Calculated properties

According to r2SCAN, a sheet of MoO2 (+4% biaxial strain in its plane) has an ionization energy of 6.62 eV. According to PBE, a nanosheet of Si3C5 (biaxially strained in plane by -1.6%) (remark: doubtful) has an ionization energy of 4.71 eV. At the PBEsol level, a nanosheet of MoSSe (biaxially strained in plane by +6%) (remark: doubtful) shows an ionization energy of 5.26 eV. At the PBE level, a nanosheet of divanadium pentoxide (uniaxially strained by -1.5% along a shortest lattice vector) shows an ionization energy of 8.82 eV. According to PBEsol, a sheet of PtSe2 (-2.4% uniaxial strain in its plane, at right angles to a shortest lattice vector) has an ionization energy of 5.54 eV. According to PBEsol, a nanosheet of CdZn3O4 (remark: doubtful) has an ionization energy of 5.30 eV. At the PBE level, a nanosheet of gallium monosulfide (at the lattice parameters of GaSe) shows an ionization energy of 6.03 eV. According to HSE06, a sheet of Hf2TiS5Se has an ionization energy of 6.44 eV. At the PBEsol level, a nanosheet of BiSbSeTe2 (biaxially strained in plane by -3%) (remark: doubtful) shows an ionization energy of 4.86 eV. According to HSE06@PBE, a sheet of In2SeS (remark: doubtful) has an ionization energy of 6.73 eV. According to PBE, a sheet of CPH6F (remark: doubtful) has an ionization energy of 6.45 eV. According to r2SCAN, a nanosheet of aluminum chloride oxide has an ionization energy of 8.26 eV. At the PBE level, a nanosheet of PtAsF (uniaxially strained in-plane by +3%, normal to a shortest lattice vector) (remark: doubtful) shows an ionization energy of 5.99 eV. According to SCAN, a nanosheet of bismuth(III) chloride has an ionization energy of 8.16 eV. According to PBE, a nanosheet of ZrSnS4 has an ionization energy of 6.58 eV. At the PBE+D4 level, a nanosheet of bismuth sulphide shows an ionization energy of 6.41 eV.